formula & symmetry & case & functional & remark & result \\
\hline
Br4Cl2PdRb2 & I4/mmm, #139 & neutral Cl-site vacancy, 36-atom supercell, elemental reference states & r²SCAN+D3(BJ) & - & E_form 1.39 eV \\
AgCl6Fr2In & Fm-3m, #225 & Mg substituting for In, sublattice concentration 1/4 & DFT-HSE06 & doubtful & net spin magnetization integrated over the cell 1 μB \\
Ga4In4SSeTe6 & Pm, #6 & - & DFT-PBEsol & - & computed energy gap 0.00 eV \\
AgCaGeNi & P4/nmm, #129 & - & DFT-r2SCAN & - & unit-cell parameter a 3.967 Å; unit-cell edge length c 10.03 Å; mass per unit volume 5.879 g/cm³; mean distance to the closest neighbouring atom 2.636 Å; minimum distance between any two atoms 2.340 Å \\
Au2Bi2Ge(110) surface & P-1, #2 & t_film = 7.7 Å & DFT-PBEsol & - & average DOS within approximately ±0.2 eV of the Fermi level 0.399 states/eV per atom \\
AgAsO4Zn(100) surface & I-4, #82 & t_film = 7.5 Å & DFT (LDA) & doubtful: it includes the strain energy of another functional's geometry & E_surf 0.79 J m⁻² \\
GeRh2Zn & Fm-3m, #225 & - & DFT-r2SCAN & - & average DOS within approximately ±0.4 eV of the Fermi level 0.477 states/eV per atom \\
BiGa8Se7 & Aem2, #39 & large pair separation & r²SCAN+D3(BJ) & - & closest separation of the Bi atom pair 6.867 Å \\
P4Sr & P-1, #2 & Ca substituting for Sr, sublattice concentration 1/6 & DFT (LDA) & doubtful: it includes the strain energy of another functional's geometry & substitution energy -0.10 eV \\
Ni5AuSn2 & Ama2 & - & DFT-HSE06 & - & average DOS within approximately ±0.4 eV of the Fermi level 0.374 states/eV per atom \\
BiCuMnSe3 & P21/m, #11 & - & HLE16 & not the ground state & net magnetization 0.83 μB/atom \\
HfSi2TaW2 & Fmm2, #42 & neutral antisite Ta on the W sublattice, 36-atom supercell, elemental reference states & PET-MAD-S 1.6 (machine-learned potential) & - & E_form -0.75 eV \\